- BaSi7P10 (P1), point defect Se_P (site 3 of 10), 1 of 20 replaced: hybrid DFT (HSE06) calculated largest gap near EF 1.185 eV, calculated energy gap between occupied and unoccupied states 0.000 eV
- Ni3AuIn2 (P-6m2), neutral Au-on-In antisite (9-fold site), 36-atom cell, from the pure elements: hybrid DFT (HSE06) (remark: doubtful: it includes the strain energy of another functional's geometry) energy of formation 1.52 eV